Simulation summary

With r²SCAN+rVV10, we obtain for layered hexagonal (held flat) AlN with Sc on 16.7% of the cation sites (clamped to the wurtzite phase's (0001) plane at +1% biaxial strain, one quasi-random Al40Sc8N48 cell) an effective number of nearest neighbors of Al of 3.7, an average bond length of Al of 1.865 Å, an effective number of nearest neighbors of Sc of 4.5, an average bond length of Sc of 2.041 Å, an effective number of nearest neighbors of N of 3.8 and an average bond length of N of 1.887 Å.

Calculations on wurtzite Al₀.₇₅Sc₀.₂₅N doped with Zn on 6.25% of cation sites and charge-compensated by vacancies on 2.08% of the N sites (fully relaxed, single Al₃₃Sc₁₂Zn₃N₄₇ SQS) with r²SCAN+rVV10 yield an effective number of nearest neighbors of Al of 3.9, an average bond length of Al of 1.897 Å, an effective number of nearest neighbors of Sc of 4.0, an average bond length of Sc of 2.075 Å, an effective number of nearest neighbors of Zn of 3.3 and an average bond length of Zn of 1.987 Å.

Calculations on wurtzite-structure AlN with 16.7% of its cation sites occupied by Y ((0001) film, biaxial strain ε = -1%, one quasi-random cation arrangement in an Al₄₀Y₈N₄₈ cell) with r²SCAN+rVV10 yield an effective number of nearest neighbors of Al of 4.0, an average bond length of Al of 1.899 Å, an effective number of nearest neighbors of Y of 4.0, an average bond length of Y of 2.197 Å, an effective number of nearest neighbors of N of 3.7 and an average bond length of N of 1.915 Å.

With r²SCAN+rVV10, we obtain for cubic rocksalt (B1) AlN with calcium and silicon substituting 12.5% and 12.5% of the cations, respectively (fully relaxed, single Al₃₆Ca₆Si₆N₄₈ SQS) an effective number of nearest neighbors of Al of 5.6, an average bond length of Al of 2.037 Å, an effective number of nearest neighbors of Si of 5.4, an average bond length of Si of 1.925 Å, an effective number of nearest neighbors of Ca of 5.9 and an average bond length of Ca of 2.234 Å.

With r²SCAN+rVV10, we obtain for layered hexagonal (held flat) AlN with Mg on 25% of the cation sites and Ta on 12.5% of the cation sites (clamped to the wurtzite phase's (0001) plane at +3% biaxial strain, one quasi-random Al30Mg12Ta6N48 cell) an effective number of nearest neighbors of Al of 4.2, an average bond length of Al of 1.918 Å, an effective number of nearest neighbors of Ta of 4.5, an average bond length of Ta of 1.984 Å, an effective number of nearest neighbors of Mg of 4.5 and an average bond length of Mg of 2.044 Å.

With r²SCAN+rVV10, we obtain for wurtzite-structure AlN with 33.3% of its cation sites occupied by Lu ((0001) film, biaxial strain ε = -3%, one quasi-random cation arrangement in an Al₃₂Lu₁₆N₄₈ cell) an effective number of nearest neighbors of Al of 4.0, an average bond length of Al of 1.896 Å, an effective number of nearest neighbors of Lu of 4.0, an average bond length of Lu of 2.142 Å, an effective number of nearest neighbors of N of 3.6 and an average bond length of N of 1.939 Å.

With r²SCAN+rVV10, we obtain for Sc-doped layered hexagonal AlN (25% of cation sites, layers held flat) (Al₃₆Sc₁₂N₄₈ SQS supercell, one configuration, coherent with wurtzite (0001) at +1% biaxial strain) an effective number of nearest neighbors of Al of 3.8, an average bond length of Al of 1.876 Å, an effective number of nearest neighbors of Sc of 4.5, an average bond length of Sc of 2.052 Å, an effective number of nearest neighbors of N of 3.8 and an average bond length of N of 1.911 Å.

With r²SCAN+rVV10, we obtain for cubic rocksalt (B1) AlN with calcium and titanium substituting 4.17% and 4.17% of the cations, respectively (fully relaxed, single Al₄₄Ca₂Ti₂N₄₈ SQS) an effective number of nearest neighbors of Al of 5.9, an average bond length of Al of 2.030 Å, an effective number of nearest neighbors of Ti of 6.0, an average bond length of Ti of 2.057 Å, an effective number of nearest neighbors of Ca of 6.0 and an average bond length of Ca of 2.215 Å.

With r²SCAN+rVV10, we obtain for Al-doped polar orthorhombic HfO₂ (Pca2₁) with Al on 6.25% of cation sites and charge-compensating vacancies on 1.56% of O sites (epitaxially strained to the (001) plane of the polar phase at -1% biaxial strain, in its own lowest-energy orientation, single Hf₃₀Al₂O₆₃ SQS) an effective number of nearest neighbors of Al of 5.2, an average bond length of Al of 1.912 Å, an effective number of nearest neighbors of Hf of 6.6, an average bond length of Hf of 2.118 Å, an effective number of nearest neighbors of O of 3.3 and an average bond length of O of 2.102 Å.

Calculations on sphalerite-structure AlN:(Mg,Zr) with 12.5 at.% Mg and 12.5 at.% Zr relative to all cations (fully relaxed, single Al₃₆Mg₆Zr₆N₄₈ SQS) with r²SCAN+rVV10 yield an effective number of nearest neighbors of Al of 4.0, an average bond length of Al of 1.903 Å, an effective number of nearest neighbors of Zr of 4.0, an average bond length of Zr of 2.052 Å, an effective number of nearest neighbors of Mg of 4.0 and an average bond length of Mg of 2.058 Å.

With r²SCAN+rVV10, we obtain for wurtzite Al0.75Sc0.25N with Y on 16.7% of the cation sites ((0001) film at -2% biaxial strain, one quasi-random Al28Sc12Y8N48 cell) an effective number of nearest neighbors of Al of 3.9, an average bond length of Al of 1.904 Å, an effective number of nearest neighbors of Y of 4.0, an average bond length of Y of 2.201 Å, an effective number of nearest neighbors of Sc of 4.0 and an average bond length of Sc of 2.081 Å.

With r²SCAN+rVV10, we obtain for wurtzite AlN alloyed with Ca and Hf at 25% and 25% of the cation sites, respectively (fully relaxed, single Al₂₄Ca₁₂Hf₁₂N₄₈ SQS) an effective number of nearest neighbors of Al of 3.9, an average bond length of Al of 1.916 Å, an effective number of nearest neighbors of Ca of 4.1, an average bond length of Ca of 2.317 Å, an effective number of nearest neighbors of Hf of 3.9 and an average bond length of Hf of 2.050 Å.

With r²SCAN+rVV10, we obtain for polar orthorhombic ZrO₂ doped with 6.25% Al (cation-site basis) with both compensating (1.56%) and uncompensated (1.56%) vacancies on the O sites (fully relaxed, single Zr₃₀Al₂O₆₂ SQS) an effective number of nearest neighbors of Al of 5.0, an average bond length of Al of 1.897 Å, an effective number of nearest neighbors of Zr of 6.5, an average bond length of Zr of 2.139 Å, an effective number of nearest neighbors of O of 3.3 and an average bond length of O of 2.119 Å.

Calculations on wurtzite-structure Al₀.₆₇Sc₀.₃₃N with 4.17% of its cation sites occupied by In (fully relaxed, single Al₃₀Sc₁₆In₂N₄₈ SQS) with r²SCAN+rVV10 yield an effective number of nearest neighbors of Al of 4.0, an average bond length of Al of 1.909 Å, an effective number of nearest neighbors of Sc of 4.0, an average bond length of Sc of 2.076 Å, an effective number of nearest neighbors of In of 4.0 and an average bond length of In of 2.133 Å.

Calculations on aluminum and molybdenum co-doped ZrO₂, monoclinic P21/c polymorph, 12.5% and 6.25% of cation sites respectively (fully relaxed, single Zr₂₆Al₄Mo₂O₆₄ SQS) with r²SCAN+rVV10 (remark: the monoclinic phase is strongly distorted) yield an effective number of nearest neighbors of Al of 4.9, an average bond length of Al of 1.893 Å, an effective number of nearest neighbors of Zr of 6.4, an average bond length of Zr of 2.124 Å, an effective number of nearest neighbors of Mo of 4.9 and an average bond length of Mo of 1.886 Å.

With r²SCAN+rVV10, we obtain for antipolar Pbca ZrO₂ co-doped with 3.12% Al and 3.12% Gd on the cation sublattice and charge-compensated by 1.56% vacancies on the O sublattice (fully relaxed, single Zr₃₀AlGdO₆₃ SQS) an effective number of nearest neighbors of Al of 4.9, an average bond length of Al of 1.903 Å, an effective number of nearest neighbors of Zr of 6.7, an average bond length of Zr of 2.145 Å, an effective number of nearest neighbors of Gd of 6.9 and an average bond length of Gd of 2.306 Å.

With r²SCAN+rVV10, we obtain for non-polar orthorhombic (Pbcn) HfO2 with Al on 12.5% of the cation sites and compensating vacancies on 3.12% of the O sites, with the dopants filling adjacent cation planes in turn, normal to the polar phase's c axis (Hf₂₈Al₄O₆₂ cell at its equilibrium lattice parameters) an effective number of nearest neighbors of Al of 4.8, an average bond length of Al of 1.860 Å, an effective number of nearest neighbors of Hf of 5.7, an average bond length of Hf of 2.076 Å, an effective number of nearest neighbors of O of 2.8 and an average bond length of O of 2.042 Å.

With r²SCAN+rVV10, we obtain for wurtzite-structure Al₀.₈₃Sc₀.₁₇N with 4.17% of its cation sites occupied by In (fully relaxed, single Al₃₈Sc₈In₂N₄₈ SQS) an effective number of nearest neighbors of Al of 4.0, an average bond length of Al of 1.901 Å, an effective number of nearest neighbors of In of 4.0, an average bond length of In of 2.111 Å, an effective number of nearest neighbors of Sc of 4.0 and an average bond length of Sc of 2.066 Å.

Calculations on zinc-blende-type AlN alloyed with Ge, with cation-site fractions of 6.25% Ge and 2.08% compensating vacancies (fully relaxed, single Al₄₄Ge₃N₄₈ SQS) with r²SCAN+rVV10 yield an effective number of nearest neighbors of Al of 4.0, an average bond length of Al of 1.888 Å, an effective number of nearest neighbors of Ge of 3.9, an average bond length of Ge of 1.869 Å, an effective number of nearest neighbors of N of 3.9 and an average bond length of N of 1.887 Å.

Calculations on layered hexagonal (held flat) AlN with In on 8.33% of the cation sites, with the dopants filling adjacent basal planes in turn (stress-free, Al44In4N48 cell) with r²SCAN+rVV10 yield an effective number of nearest neighbors of Al of 4.6, an average bond length of Al of 1.952 Å, an effective number of nearest neighbors of In of 4.7, an average bond length of In of 2.102 Å, an effective number of nearest neighbors of N of 4.5 and an average bond length of N of 1.961 Å.

With r²SCAN+rVV10, we obtain for calcium-substituted bulk AlN in the graphite-like hexagonal phase (sheets held planar, 18.8% of cations substituted, compensated by removing 6.25% of the nitrogen) (fully relaxed, single Al₃₉Ca₉N₄₅ SQS) an effective number of nearest neighbors of Al of 4.0, an average bond length of Al of 1.930 Å, an effective number of nearest neighbors of Ca of 3.9, an average bond length of Ca of 2.253 Å, an effective number of nearest neighbors of N of 3.8 and an average bond length of N of 1.943 Å.

With r²SCAN+rVV10, we obtain for rock salt Al0.75Sc0.25N with compensating vacancies on 4.17% of the cation sites and compensating vacancies on 4.17% of the N sites (fully relaxed, single Al₃₄Sc₁₂N₄₆ SQS) an effective number of nearest neighbors of Al of 5.5, an average bond length of Al of 2.033 Å, an effective number of nearest neighbors of Sc of 5.7, an average bond length of Sc of 2.155 Å, an effective number of nearest neighbors of N of 5.4 and an average bond length of N of 2.058 Å.

With r²SCAN+rVV10, we obtain for wurtzite AlN alloyed with Mg and Si at 16.7% and 16.7% of the cation sites, respectively ((0001) film, biaxial strain ε = 0%, one quasi-random cation arrangement in an Al₃₂Mg₈Si₈N₄₈ cell) an effective number of nearest neighbors of Al of 3.9, an average bond length of Al of 1.884 Å, an effective number of nearest neighbors of Mg of 3.9, an average bond length of Mg of 2.029 Å, an effective number of nearest neighbors of Si of 3.9 and an average bond length of Si of 1.769 Å.

Calculations on AlN, layered hexagonal, buckling suppressed by constraint, cation-site dopants Mg (25%) and Zr (25%) (fully relaxed, single Al₂₄Mg₁₂Zr₁₂N₄₈ SQS) with r²SCAN+rVV10 yield an effective number of nearest neighbors of Al of 4.3, an average bond length of Al of 1.971 Å, an effective number of nearest neighbors of Mg of 4.7, an average bond length of Mg of 2.126 Å, an effective number of nearest neighbors of Zr of 4.7 and an average bond length of Zr of 2.108 Å.